According to LMBJ, NiCdRbCsF6 in F-43m (remark: not the ground state) has a total magnetic moment per atom of 0.20 μ_B/atom. At the PBEsol level, Mn3FeB4 in Pc shows a total magnetic moment per atom of 0.82 μ_B/atom. At the r2SCAN level, the (110) facet of double perovskite TaHoBa2O6 (t_film = 5.9 Å) shows a total magnetic moment per atom of 0.40 μ_B/atom. At the r2SCAN level, the (110) facet of AlFe3V2 in P4/mmm (t_film = 8.0 Å) (remark: doubtful) shows a total magnetic moment per atom of 0.49 μ_B/atom. According to r2SCAN+rVV10, the (11-20) facet of CuCo3 in R-3m (t_film = 6.1 Å) has a total magnetic moment per atom of 1.41 μ_B/atom. According to PBEsol, the (001) facet of Ni6Ir2Mn in P-1 (t_film = 21.6 Å) (remark: not the ground state) has a total magnetic moment per atom of 0.40 μ_B/atom. At the PBEsol+SOC level, NiMnS4 in C2/m shows a total magnetic moment per atom of 0.43 μ_B/atom. At the PBEsol level, the (11-20) facet of VMnRbBr6 in P312 (t_film = 13.3 Å) shows a total magnetic moment per atom of 0.78 μ_B/atom. At the HSE06 level, a (010) film of CdNiF4 (about 10 Å thick ({110} on the underlying tetragonal axes), with Cl for the outermost F) shows a total magnetic moment per atom of 0.33 μ_B/atom. According to r2SCAN, the (10-10) facet of Rh3Mn2Sb in P-3m1 (t_film = 7.5 Å) has a total magnetic moment per atom of 1.46 μ_B/atom. At the BEEF-vdW level, Ni8PdAgSr2 in P-6m2 (remark: doubtful) shows a total magnetic moment per atom of 0.30 μ_B/atom. According to r2SCAN, the (010) facet of Ni2Pt3Co in Cmmm (t_film = 17.0 Å) has a total magnetic moment per atom of 0.84 μ_B/atom.